Simulation summary

Formula; Symmetry; Case; expt.; Theory; Remark; Result
monoclinic Pb₃Si₃N₈; Pm; -; -; PET-MAD-S 1.6 (machine-learned potential); -; lowest zone-center optical phonon frequency (negative if imaginary) -67.50 cm⁻¹
rhombohedral GaBAsP; R3m; -; -; LDA; -; lowest zone-center optical phonon frequency (negative if imaginary) 100.9 cm⁻¹
trigonal Cu₂AuCl₃; P3̄m1; -; -; PBEsol; -; lowest zone-center optical phonon frequency (negative if imaginary) -68.02 cm⁻¹
tetragonal AuI (aurous iodide); P4₂/ncm; +3% biaxial strain parallel to (001); -; PBE+D3(BJ); -; "lowest zone-center optical phonon frequency (negative if imaginary) 20.50 cm⁻¹; direction-averaged optical dielectric constant 6.967; static refractive index n(0) averaged over directions 2.639"
tetragonal NaCu₄Se₃; P4/mmm; -; -; PBEsol; -; lowest zone-center optical phonon frequency (negative if imaginary) 47.58 cm⁻¹
monoclinic In₃Ag₅O₄; C2/m; -; -; MACE-MPA-0 (machine-learned potential); -; lowest zone-center optical phonon frequency (negative if imaginary) -51.44 cm⁻¹
chalcopyrite CGSe; I4̄2d; +0.5% uniaxial deformation along [001]; -; PET-OMAD-S+D3(BJ) (machine-learned potential); -; lowest zone-center optical phonon frequency (negative if imaginary) 54.76 cm⁻¹
orthorhombic SnGe₂SiO₈; Cmm2; -; -; PBE; -; lowest zone-center optical phonon frequency (negative if imaginary) 148.2 cm⁻¹
orthorhombic Pb₄CGe₃; Amm2; -; -; LDA; -; lowest zone-center optical phonon frequency (negative if imaginary) 26.16 cm⁻¹
antiperovskite La3InN; Pm-3m; -3% biaxial strain in the (001) plane; -; optB88-vdW; doubtful: the pseudopotential, basis or grid may have caused an error; lowest zone-center optical phonon frequency (negative if imaginary) 79.51 cm⁻¹
cubic MgGe₂TeO₆; Fm3̄m; -; -; SevenNet-l3i5 (machine-learned potential); -; lowest zone-center optical phonon frequency (negative if imaginary) -289.8 cm⁻¹
rhombohedral ordered Sc₀.₅In₀.₅N; R3̄m; -1% biaxial strain parallel to (0001); -; MACE-MPA-0 (machine-learned potential); -; lowest zone-center optical phonon frequency (negative if imaginary) 101.8 cm⁻¹
tetragonal SnSi₁₁; P4̄m2; +3% biaxial strain parallel to (001); -; GFN1-xTB (tight binding); -; lowest zone-center optical phonon frequency (negative if imaginary) 54.09 cm⁻¹
orthorhombic HfSi₂ (hafnium disilicide); Fddd; -; -; CHGNet 0.3.0 (machine-learned potential); -; lowest zone-center optical phonon frequency (negative if imaginary) 41.52 cm⁻¹
orthorhombic ordered Ta₀.₅Nb₀.₅Ru; Pmmm; -; -; MACE-MPA-0 (machine-learned potential); -; lowest zone-center optical phonon frequency (negative if imaginary) 63.76 cm⁻¹
YNbO4; I-4m2; -; -; PBEsol; -; lowest zone-center optical phonon frequency (negative if imaginary) -157.5 cm⁻¹
HfNBr (hafnium nitride bromide); -; ultrathin sheet, under an in-plane biaxial strain of +2%; -; PBEsol; -; lowest zone-center optical phonon frequency (negative if imaginary) 49.42 cm⁻¹
orthorhombic Sc₂ZrSiO₇; Cmc2₁; -; -; SevenNet-0+D3(BJ) (machine-learned potential); -; lowest zone-center optical phonon frequency (negative if imaginary) -57.52 cm⁻¹
rhombohedral LiMoSe₂; R3̄m; -; -; PET-OMAD-S (machine-learned potential); -; lowest zone-center optical phonon frequency (negative if imaginary) 157.1 cm⁻¹
tetragonal TaWC₂; P4/mmm; -; -; PBEsol; -; lowest zone-center optical phonon frequency (negative if imaginary) 115.9 cm⁻¹
tetragonal BaSrRu₂O₆; P4/mmm; -; -; SevenNet-0 (machine-learned potential); -; lowest zone-center optical phonon frequency (negative if imaginary) 61.45 cm⁻¹
orthorhombic AgCuO; Cmme; at 10 gigapascals; -; PET-OMAD-S (machine-learned potential); -; lowest zone-center optical phonon frequency (negative if imaginary) -88.00 cm⁻¹
cubic ThPb₃; Pm3̄m; -; -; r2SCAN; -; lowest zone-center optical phonon frequency (negative if imaginary) 67.67 cm⁻¹
cubic Zr₄Co₄Sb₃As; P4̄3m; -; -; PBE; -; "lowest zone-center optical phonon frequency (negative if imaginary) 98.32 cm⁻¹; Δn (n_e − n_o) 0.000"
rhombohedral BaSnO₂; R3m; -; -; SevenNet-0 (machine-learned potential); -; lowest zone-center optical phonon frequency (negative if imaginary) 72.84 cm⁻¹
TiAgAl2; R3m; -; -; EAM (force field); -; lowest zone-center optical phonon frequency (negative if imaginary) 62.61 cm⁻¹
Cu3Al; P4/mmm; -; -; EAM (force field); -; lowest zone-center optical phonon frequency (negative if imaginary) 166.1 cm⁻¹
cubic SrTiO3; Pm-3m; -3% uniaxial strain along [001]; unstrained SrTiO3 (Pm-3m): electronic permittivity 6.1 (from refractive index squared); PBEsol; -; "lowest zone-center optical phonon frequency (negative if imaginary) -148.9 cm⁻¹; direction-averaged optical dielectric constant 6.348"
monoclinic ordered AlP₀.₅As₀.₅; Pm; [010] axis strained by +1.6%, remaining dimensions unchanged; -; PBE; -; "lowest zone-center optical phonon frequency (negative if imaginary) 73.76 cm⁻¹; direction-averaged optical dielectric constant 8.868; static refractive index n(0) averaged over directions 2.978"
tetragonal ordered SnTe₀.₅S₀.₅; P4/mmm; at the lattice parameters of Pb₂TeS; -; LDA; -; lowest zone-center optical phonon frequency (negative if imaginary) -120.9 cm⁻¹
rhombohedral ordered Hg₀.₅Zn₀.₅Te; R3m; at the lattice parameters of CdZnTe₂; -; LDA; -; lowest zone-center optical phonon frequency (negative if imaginary) 27.71 cm⁻¹
orthorhombic AlSb (aluminium antimonide); Cmcm; +1.5% uniaxial deformation along [010]; -; PBEsol; -; lowest zone-center optical phonon frequency (negative if imaginary) 65.12 cm⁻¹